low-density SiO2 glass, reaction Si-O + H2O → Si-OH + H-O of one molecule with one Si-O bond, for one representative 1.63 Å Si–O bond, attacked Si coordinated by 4 O, leaving O by 2 Si, Si–O–Si angle 127° by PBE0-D3(BJ) on r2SCAN+rVV10 geometries (remark: not checked against measurements; the glass is a bond-switching model) -> energy of the molecule beside the bond before it reacts (relative to the free gas and the empty glass) -0.44 eV